With HSE06 (relaxed in HSE06) + transition-state theory with r2SCAN prefactors, we obtain for interstitial H in amorphous In-Ga-Zn oxide (In:Ga:Zn = 1:1:4) (156-atom sample no. 1) (remark: a learned potential made the glass; the activation energy is too high, to judge by measurements) a log10 of the diffusion pre-exponential factor D0 in cm²/s, charge state +1, 100 to 400 °C of -1.5. With HISS + transition-state theory with r2SCAN prefactors, we obtain for vacant O site in amorphous In–Ga–Zn oxide (In:Ga:Zn = 4:1:1) (S4 (174-atom structural model)) (remark: a learned potential made the glass; not checked against measurements; corrected for the glass's own relaxation) a log10 of the diffusion pre-exponential factor D0 in cm²/s, charge state +2, 100 to 400 °C of -0.2.